Q: What does DFT (PBEsol) give for BaPbF6 (barium hexafluoroplumbate) in #166 (remark: without LO-TO splitting)?
A: The ω_max(Γ) is 512 cm⁻¹.

Q: What does r2SCAN+SOC give for C4MoSiTi2 in #156?
A: The mean density of states in a window of roughly ±0.2 eV centred on E_F is 0.265 states/eV per atom.